Computed values

vdW-DF3-opt1 gives TaPt<sub>2</sub>Se<sub>2</sub>S<sub>3</sub>Te (Cm) (remark: doubtful: it includes the strain energy of another functional's geometry) a mixing energy relative to TaPt<sub>2</sub>Se<sub>5</sub>Te and TaPt<sub>2</sub>S<sub>5</sub>Te in the Cm structure of -28.97 meV/atom.